Simulation summary

compound	space group	system	theory	remark	ionization energy [eV]	measured
In2O3	Pbcn	(100) surface, 15.9 Å film	HSE06@PBE	-	6.91	In2O3 (Ia-3): ionisation energy 8.15 eV
(11-20)-oriented In2NP surface	#156	thickness t = 7.8 Å	HSE03	-	5.54	-
Sc2Se2Te	#160	2D slab, 2-layer-thick film	rev-vdW-DF2	doubtful	5.61	-
CaF2	-	(111)-oriented film, approximately 9 Å thick, with Br on the outermost F sites	HSE06 hybrid DFT	-	8.28	-
(11-20)-oriented Tl2ClBr surface	#166	thickness t = 4.5 Å	HSE06 hybrid DFT	-	6.38	-
SnPtS2Se2	P2/m	sheet, 2 layers	r2SCAN+D3(BJ)	-	6.13	-
AlBN2	-	(11-20)-oriented film, roughly 9 Å in thickness, a {110} face of the cubic parent, outermost nitrogen substituted with phosphorus	HSE06@PBE	-	6.14	-
monoclinic ZrO2	P21/c	(001) surface, 5.3 Å film	DFT (PBE)	-	7.04	-
(110)-oriented zinc-blende SiGe surface	-	H-passivated thin film, t = 5.9 Å	DFT-LDA	-	4.83	-
MoWS4	#12	2D slab, 3-layer-thick film	vdW-DF-C09	-	5.26	-
Cs2PdI6	I4/mmm	(100) surface, 9.2 Å film	r2SCAN meta-GGA	-	6.12	-
AlAs	-	(10-10)-oriented film, approximately 14 Å thick, with P on the outermost As sites	PBEsol+D3	-	5.50	-
TiO2	-	(110)-oriented film, approximately 13 Å thick, with Se on the outermost O sites	DFT (PBE)	-	5.49	-
3R-ZrCl2	R3m	sheet, 2 layers	DFT-LDA	-	4.18	-
MgTe	F-43m	(110) surface, 6.9 Å film	DFT-LDA	-	5.88	-
InGaSb2	P3m1	(11-20) surface, 9.1 Å film	DFT (PBE)	-	4.76	-